* amorphous SiO₂/HfO₂ with a mixed-oxide dipole layer (75% Ba, 25% Cs): r²SCAN (remark: a learned potential made the glass) change in thickness on adding the layer 3.31 angstrom, relative energy per cation (crystalline oxide = 0) -1.47 eV